compound  symmetry  case  theory  remark  relaxation volume in charge state -1 with the Fermi level at the valence band maximum [Å^3]  Ω_rel for q = -1 with EF at the conduction-band minimum [Å^3]
HZO  Pc  Al–Ta complex (Al_Zr–Ta_Hf), ordered alloy, lowest-energy configuration for each charge state  DD-r2SCAN  not checked against measurements  -5.0  -7.2